SevenNet-0 (machine-learned potential) predicts that SrGeH6 (#225) has a lowest q = 0 optical phonon frequency ν_opt (minus sign if imaginary) of -249.5 1/cm.

PET-OMat-S (machine-learned potential) gives Ga3PAs2 (C2/c) an atomic volume of 18.8 Å3/atom.